First-principles data

## tetragonal ZrHfSi (space group No. 139), constrained to the ZrTiSi lattice
DFT (PBEsol) results
calculated Eg: 0.0 eV

## Na3CrH6 (space group C2/m)
HSEsol results
calculated Eg: 4.3 eV